Simulation summary

[r2SCAN] low quartz (silica), missing Si atom complexed with substitutional Sn on the Si site, in the q = 0 charge state: q_Bader(Si) for one atom 4.5 Å from the defect center = 3.23 e, q_Bader(O) for one atom 4.5 Å from the defect center = -1.61 e
[transition-state theory on rev-vdW-DF2//r2SCAN+rVV10] clean molybdenum (110) surface, reaction [C5H13O2Si]* + Mo(CO)6 → [C5H13O2Si]Mo(CO)5* + CO at a full inhibitor layer of trimethoxy(propyl)silane (bound by Si(nPr)(OMe)3 → SiC5H13O2* + CH2O* + ½ H2; 2.0 per nm²), 10 Pa gas pressure, 1.54 nm² cell (remark: not checked against measurements; with estimated vibrations): Arrhenius activation energy for desorption of the gaseous product at 250 °C = 1.92 eV, log10 k in s⁻¹ for the product desorption step at 250 °C = -0.9
[transition-state theory on optB88-vdW//r2SCAN+rVV10] bare Ru(0001), reaction HfCp(NMe2)3 → C11H22HfN3* + H* (by C-H scission; HfCp(NMe2)3 = (cyclopentadienyl)tris(dimethylamido)hafnium) at a full inhibitor layer of aniline (bound by aniline → C6H6N* + ½ H2; 1.9 per nm²), 1.57 nm² cell, gas at 10 Pa (remark: not checked against measurements; assumes that the H is carried off; with estimated vibrations): log10 of the net rate per site in s⁻¹ at 150 °C, ignoring competing reactions = -0.9, log10 of the net rate per site in s⁻¹ at 250 °C, ignoring competing reactions = -2.1, log10 of the net rate per site in s⁻¹ at 350 °C, ignoring competing reactions = -2.8
[r2SCAN] initially clean buckled-dimer Si(100)-p(2×2) with 13.5 F atoms added per nm², one impact of a neutral 25 eV Ar atom, incident along the normal, aimed at a point 0.1 Å from the middle of the widest gap between the top atoms, on a line that passes 1.44 Å from F 0.5 Å below the top and 0.89 Å from Si 3.5 Å below the top, slab at 0 K (remark: not checked against measurements; a longer run might end differently; one trajectory, not a mean): residual energy change ΔE (relaxed slab and departed species at rest minus unperturbed slab and free projectile) = 2.16 eV
[r2SCAN ΔSCF] amorphous InGaZnO4 of low density (4.75 g/cm³), Ga atom (with a share of the trapped electrons; neighbours O at 1.87, 1.89 and 1.94 Å; nearest metal In at 2.95 Å; 1.7 Å from the defect) at an O vacancy (charge 0; the missing O was bonded to 1 In, 1 Ga and 1 Zn; nearest metals In at 1.7 Å, Ga at 1.7 Å, Zn at 2.4 Å, Ga at 3.0 Å and Zn at 3.7 Å) (remark: not checked against measurements; a learned potential made the glass): Ga 2p chemical shift in binding energy, referenced to the average of all Ga sites in the defect-free film = -0.18 eV
[r2SCAN] InGaZnO4 (R3m) with Ti on 6.25% of the Ga sites (7.7×10²⁰ cm⁻³), crystal with Ga and Zn in separate layers, periodic array of neutral dopants, at the undoped r2SCAN lattice (remark: not checked against measurements): mean linear eigenstrain of the cell = 0.171 %, c-axis lattice strain upon cell relaxation = 0.145 %, lattice strain perpendicular to the c axis upon cell relaxation = 0.184 %, fractional lattice constant change divided by dopant number density = 2.23 Å3, theoretical energy gap change attributable purely to doping-induced lattice strain = -0.019 eV
[HSE06 on r2SCAN geometries] amorphous InGaZnO_x (In/Ga/Zn molar ratio 4/1/1), O atom (bonded to 2 In and 1 Ga; 3.31 Å from the defect) at interstitial H (charge -1; as H on metal; nearest metals In at 1.9 Å, In at 2.1 Å, In at 2.9 Å, In at 3.0 Å and Zn at 3.4 Å) (remark: such values missed their lab check; a learned potential made the glass; usually not the lowest form at this charge): ¹⁷O quadrupolar coupling constant C_Q = 5.47 MHz
[harmonic transition-state theory on optB88-vdW//rev-vdW-DF2] NH₂NH(ads) → NH₂N(ads) + H(ads) on the Rh(111) surface (remark: the same calculation in rev-vdW-DF2 missed its lab check on barriers): log10 of the forward rate coefficient in s⁻¹ at 200 °C = 1.5, log10 of the forward rate coefficient in s⁻¹ at 300 °C = 3.6, log10 of the forward rate coefficient in s⁻¹ at 400 °C = 5.1, lg(k_rev/s⁻¹) at 300 °C, site-normalised, unit coverages = 1.1
[r2SCAN] Cl segregant at the coincidence interface between Cu(111) and β-Si₃N₄(0001), areal solute density 1/0.50 nm⁻², commensurate 9:1 surface cells, θ = 0°, ε(Si₃N₄) = -0.3%, -0.3% (remark: this method missed its lab check; an idealized interface, with no sites tried inside the Si3N4; the conductor would break within itself first; the fracture surfaces are metastable; includes a transfer of charge that parted faces wouldn't have): Rice-Wang strengthening energy per solute atom (positive = strengthening, negative = embrittling), solute remaining on the Si₃N₄ surface = -1.93 eV, change in interfacial work of separation ΔW_sep per area, solute on the Si₃N₄ side after fracture = -0.62 J/m²
[HSE06 on r2SCAN+rVV10 geometries] Mg-doped zinc-blende ZnO (25% of cations replaced), 0 GPa, Zn₃₆Mg₁₂O₄₈ quasirandom supercell, single configuration (remark: not checked against measurements): total energy difference with respect to the wurtzite phase = 26.5 meV per formula unit
[HSE06] monoclinic HfO2 in P21/c, N on O's site, on the 4e site with 3 Hf + 1 O neighbours at a mean 2.19 Å, with the pure elements as reservoirs (remark: not checked against measurements): formation energy (EF = Eg/2) = 4.91 eV, defect charge state q (EF at midgap) = -1 e, formation energy in the +4 charge state with the Fermi level at the valence band maximum = -0.38 eV, formation energy in the +3 charge state with the Fermi level at the valence band maximum = 0.80 eV, formation energy in the +2 charge state with the Fermi level at the valence band maximum = 2.25 eV, formation energy in the +1 charge state with the Fermi level at the valence band maximum = 3.85 eV
[rev-vdW-DF2] (101̄0) face of AlN whose topmost Al atoms each carry one NH₂ and whose topmost N atoms each carry one H, band of the antisymmetric N-H stretch of NH2 bonded to Al (one mode per cell) at the reacting site after the step N-H* + Hf(NEtMe)4 → N-Hf(NEtMe)3* + HNEtMe, cell area 0.9 nm² (remark: not checked against measurements; the product may have lower forms): infrared band strength per cell for out-of-plane polarisation = 0.5 km/mol